First-principles data

[ωB97M-V//ωB97X-D3(BJ)] gas-phase dissociation Sn(acac)⁻ → Sn + acac⁻, acac: acetylacetonato (remark: not checked against measurements; a ground state's spin is unsure; an atom's spin-orbit lowering may be too small): reaction energy for dissociation at 0 K = 1.24 eV
[PW6B95-D3(BJ)//ωB97X-D3(BJ)] the gas-phase abstraction WF6 + CH3 → WF5 + CH3F (remark: the same calculation in ωB97M-V missed its lab check on activation energies; strong spin-orbit coupling is left out): enthalpy barrier at 298 K with respect to the free reactants on the doublet potential energy surface = 47.6 kJ mol⁻¹
[r2SCAN meta-GGA] InGaZnO4 (amorphous, low density, 5.53 g/cm³), O atom (bonded to 1 In, 1 Ga and 1 Zn; 3.29 Å from the defect) at interstitial H (charge +1; as a hydroxyl; nearest metals Zn at 2.6 Å, In at 2.7 Å, In at 2.8 Å, Ga at 3.2 Å and Ga at 3.2 Å) (remark: not checked against measurements; a learned potential made the glass; includes a lasting rearrangement of the glass; without the cell's charged background, about 0.2 eV higher per unit of positive charge; with the core hole its sign may differ): O 1s BE shift (initial state only) vs. mean O BE of the defect-free film = -0.35 eV, initial-state O 1s core-level binding energy shift relative to the same atom in the defect-free structure = 0.04 eV
[scalar-relativistic CCSD(T)] arsenic–tellurium neutral-atom pair in isolation, lowest electronic state found, classical scattering, repulsive part of the potential, vs. center-of-mass energy (remark: not checked against measurements): diffusion cross-section Q⁽¹⁾ at E = 100 eV = 4.89 Å², diffusion cross-section Q⁽¹⁾ at E = 300 eV = 3.07 Å²
[transition-state theory on HSE06-D3(BJ)//r2SCAN+rVV10] a-HfO2 (6.7 OH/nm²), bis(cyclopentadienyl)dimethylhafnium adsorbed on a full inhibitor layer of aniline (bound by aniline + OH* → C6H6N* + H2O; 4.2 per nm²), A = 1.19 nm² per cell (remark: not checked against measurements; one patch of a glass that a learned potential made; with estimated vibrations): Arrhenius activation energy E_a,des for desorption of the intact molecule, T = 250 °C = 0.61 eV, decadic logarithm of the molecular desorption rate constant in s⁻¹ at 150 °C = 10.6, decadic logarithm of the molecular desorption rate constant in s⁻¹ at 250 °C = 12.0, decadic logarithm of the molecular desorption rate constant in s⁻¹ at 350 °C = 12.9
[ωB97X-D3(BJ)] gaseous SiCpCl3⁺, doublet, cation of: trichloro(cyclopentadienyl)silane: shortest distance from the central silicon atom to a ligand carbon atom = 1.932 angstrom, longest Si–C distance from the central atom to a ligand = 3.667 angstrom, Si–Cl distance (center to ligand) = 2.002 angstrom, smallest angle between two Si–Cl bonds at the same Si atom = 112 °, maximum bond angle θ(Cl-Si-Cl) = 113 °, ∠(Cl–Si–Cp)_min = 84 °
[r2SCAN meta-GGA] amorphous In-Ga-Zn oxide (In:Ga:Zn = 5:1:3), O atom (bonded to 2 In and 1 Ga; 3.28 Å from the defect) at an O vacancy (charge 0; the missing O was bonded to 3 In and 1 Zn; nearest metals In at 1.7 Å, In at 1.9 Å, Zn at 2.2 Å, In at 2.7 Å and In at 3.5 Å) (remark: not checked against measurements; a learned potential made the glass; with the core hole its sign may differ): O 1s BE shift (initial state only) vs. mean O BE of the defect-free film = -0.18 eV, initial-state O 1s core-level binding energy shift relative to the same atom in the defect-free structure = -0.01 eV
[r2SCAN+rVV10//rev-vdW-DF2] H-transfer step from adsorbed CCHCH2CHCCH2CH2CHO to the Ir(111) surface, CCHCH2CHCCH2CH2CHO* → CCHCH2CHCCH2CH2CO* + H* (remark: not checked against measurements): ΔE_r (each adsorbed species calculated separately) = -0.90 eV
[optB88-vdW//rev-vdW-DF2] surface reaction Ir(C2H5)F5* + H* ⟶ IrF5* + C2H6* on the Al/Ir-terminated IrAl(110) slab (remark: the same calculation in rev-vdW-DF2 missed its lab check; only an estimate, as no saddle converged): E_TS − E_IS, with the reactants adsorbed separately as the initial state = 1.09 eV
[scalar-relativistic Hartree-Fock] sulfur–barium neutral-atom pair in isolation, lowest electronic state found, relative to the separated-atom limit (remark: not checked against measurements): interaction energy ΔE_int at 1.2 Å = 83.24 eV, interaction energy ΔE_int at 1.3 Å = 56.56 eV, interaction energy ΔE_int at 1.4 Å = 38.27 eV, interaction energy ΔE_int at 1.5 Å = 25.66 eV, interaction energy ΔE_int at 1.6 Å = 17.03 eV, interaction energy ΔE_int at 1.8 Å = 6.724 eV
[optB88-vdW//rev-vdW-DF2] OH* on Si-terminated NbSi2(10-12) (remark: the same calculation in rev-vdW-DF2 missed its lab check): formation energy w.r.t. H2O(g) + H2(g) = -1.30 eV
[RPBE-D3//r2SCAN+rVV10] trimethyl(pyrrolidino)silane adsorbed on dried amorphous SiO2, with strained, exposed Si and 1.4 free OH per nm², molecular adsorbate, areal density 0.69 nm⁻² (remark: the same calculation in r2SCAN+rVV10 missed its lab check; one small patch, and a learned potential made the glass; the surface is metastable, as it has a lower form): adsorption energy, defined as E(adsorbate/surface) − E(surface) − E(free adsorbate) = -1.73 eV